First-principles data

bare (0001)-oriented ruthenium surface, surface Ru atom (bonded to 9 Ru, and to C and Co of the adsorbate; 0.1 Å above the adsorbate-free surface's top heavy atom; one of 2 alike) beside intact adsorbed CoCp(CO)2, surface coverage 0.99 nm⁻² by r2SCAN+rVV10 (remark: at best metastable, as a reacted form is lower) -> smallest bond length d(Ru–Ru) 2.61 Å, d_max(Ru–Ru) 2.79 Å, ruthenium–carbon bond distance to the adsorbate 2.11 Å, ruthenium–cobalt bond distance to the adsorbate 2.62 Å